1. Se-site-doped ZnSe (F-43m) with 6.9×10²⁰ As atoms per cm³ (3.12% of that sublattice), periodic array of neutral dopants, at the undoped r2SCAN lattice, no spin-orbit coupling: LAK on r2SCAN geometries (remark: the same calculation in HSE06 missed its lab check) rise of the absorption edge 0.056 eV
2. amorphous In2O3, O atom (neighbours In at 2.13 Å (which has 6 O), In at 2.15 Å (6 O), In at 2.21 Å (6 O), In at 2.46 Å (6 O)), defect-free, quenched sample 7, 1 eV broadening, energy scale calibrated to ZnO's measured peak: LAK with a full core hole on r2SCAN geometries (remark: not checked against measurements; a learned potential made the glass) peak cross-section of the O K-edge absorption (1st of 3 peaks) 1.08 Mb, peak cross-section of the O K-edge absorption (2nd of 3 peaks) 0.84 Mb, peak cross-section of the O K-edge absorption (3rd of 3 peaks) 0.33 Mb